Simulation summary

r²SCAN+rVV10 run on a-TiO2, reaction Ti-O + H2S → Ti-SH + H-O of one molecule with one Ti-O bond, at one 1.94 Å bond picked as typical, with the attacked Ti bonded to 6 O, and the leaving O to 3 Ti at angles of 113° and 134° to the bond (remark: a learned potential made the glass; other bonds change too; the molecule splits at another bond first) finished: ZPE(products) − ZPE(free reactant molecule) − ZPE(empty glass) = 0.18 eV
r²SCAN+rVV10 run on amorphous Hf2Si2O5N2, reaction Hf-N + H2 → Hf-H + H-N of one molecule with one Hf-N bond, at one 2.05 Å bond picked for a low transition state, with the attacked Hf bonded to 4 O and 1 N, and the leaving N to 1 Si and 2 Hf at angles of 99° and 122° to the bond (remark: a learned potential made the glass; other bonds change too; the attacked bond doesn't fully break) finished: ZPE(products) − ZPE(free reactant molecule) − ZPE(empty glass) = 0.27 eV